First-principles data

Crystal & Functional & Remark & Relative energy (fluorite-type polymorph taken as zero) [meV atom⁻¹] \\
\hline
rutile-type zirconium(IV) oxide & WC & doubtful: it includes the strain energy of another functional's geometry & 29.84 \\
anatase hafnium(IV) oxide & LDA & doubtful: it includes the strain energy of another functional's geometry & 17.40 \\